## BSe$_3$Tl$_3$ (space group P2$_1$/m, No. 11), F-on-Se substitution, site 4f at 0.25 0.58 0.17
hybrid DFT (HSE06) results
(+/0) charge transition level above the VBM: 1.23 eV
(+/0) charge transition level below the CBM: 0.00 eV